First-principles data

Q: What does PET-MAD-S 1.6+D3(BJ) (machine-learned potential) give for a sheet of HfZrSe3S?
A: The alloy formation energy referenced to the corresponding HfZrS₄ and HfZrSe₄ sheets is 2.074 meV/atom.